DFT results

| compound | space group | case | theory | frequency of the lowest Γ-point optical mode (negative values denote imaginary frequencies) [cm^-1] |
|---|---|---|---|---|
| ZnBaTe₂O₇ | Ama2 | (001) plane strained biaxially by -1% | DFT (PBEsol) | 52.07 |